MgPd5 (R32) by r2SCAN with the coupling to phonons → r2SCAN Sommerfeld coefficient 26.49 mJ/(mol K²)
La3Ni4Ge4 (Immm, no. 71) by r2SCAN with the coupling to phonons → r2SCAN Sommerfeld coefficient 30.64 mJ/(mol K²)
Y3GeSe2 (Immm, no. 71) by r2SCAN with the coupling to phonons → r2SCAN Sommerfeld coefficient 4.66 mJ/(mol K²)
Tb2Pt3Al5 (Cmc21, no. 36) by r2SCAN with the coupling to phonons → r2SCAN Sommerfeld coefficient 15.34 mJ/(mol K²)
Nb2O3 (C2/c, no. 15) by r2SCAN with the coupling to phonons → r2SCAN Sommerfeld coefficient 3.35 mJ/(mol K²)
Cu7Ag (Fm-3m) by r2SCAN with the coupling to phonons → r2SCAN Sommerfeld coefficient 6.08 mJ/(mol K²)
Y8As4S3 (C2/m, no. 12) by r2SCAN with the coupling to phonons → r2SCAN Sommerfeld coefficient 23.97 mJ/(mol K²)
Lu3Pd4 (R-3, no. 148) by r2SCAN with the coupling to phonons → r2SCAN Sommerfeld coefficient 6.92 mJ/(mol K²)
Ho5BeS4 (I4/m, no. 87) by r2SCAN with the coupling to phonons → r2SCAN Sommerfeld coefficient 7.99 mJ/(mol K²)
ScRuB2 (Pnma, no. 62) by r2SCAN with the coupling to phonons → r2SCAN Sommerfeld coefficient 8.33 mJ/(mol K²)
Ta4C3 (R3m, no. 160) by r2SCAN with the coupling to phonons → r2SCAN Sommerfeld coefficient 3.79 mJ/(mol K²)
Y5AsS4 (Immm, no. 71) by r2SCAN with the coupling to phonons → r2SCAN Sommerfeld coefficient 15.02 mJ/(mol K²)
Sc2AsS (R-3m, no. 166) by r2SCAN with the coupling to phonons → r2SCAN Sommerfeld coefficient 4.59 mJ/(mol K²)
TiAlGe (I41/amd, no. 141) by r2SCAN with the coupling to phonons → r2SCAN Sommerfeld coefficient 3.32 mJ/(mol K²)
KAg3Al2 (Cmcm) by r2SCAN with the coupling to phonons → r2SCAN Sommerfeld coefficient 3.81 mJ/(mol K²)
Y2SbSe (Pmmn, no. 59) by r2SCAN with the coupling to phonons → r2SCAN Sommerfeld coefficient 4.73 mJ/(mol K²)
Pd2AgAl (P4/mmm, no. 123) by r2SCAN with the coupling to phonons → r2SCAN Sommerfeld coefficient 3.15 mJ/(mol K²)
Er2NiSn6 (Cmmm, no. 65) by r2SCAN with the coupling to phonons → r2SCAN Sommerfeld coefficient 8.50 mJ/(mol K²)
Zr3Rh3Ga (Cmcm, no. 63) by r2SCAN with the coupling to phonons → r2SCAN Sommerfeld coefficient 15.71 mJ/(mol K²)
Pt7CdSb2 (I4/mmm, no. 139) by r2SCAN with the coupling to phonons → r2SCAN Sommerfeld coefficient 12.39 mJ/(mol K²)
La3OsSi2 (Pnma, no. 62) by r2SCAN with the coupling to phonons → r2SCAN Sommerfeld coefficient 31.37 mJ/(mol K²)
SmAuAs2 (Pnma, no. 62) by r2SCAN with the coupling to phonons → r2SCAN Sommerfeld coefficient 1.34 mJ/(mol K²)
Y6Ni2Pt (Immm, no. 71) by r2SCAN with the coupling to phonons → r2SCAN Sommerfeld coefficient 23.42 mJ/(mol K²)
CaCoSi2 (P21/m, no. 11) by r2SCAN with the coupling to phonons → r2SCAN Sommerfeld coefficient 3.68 mJ/(mol K²)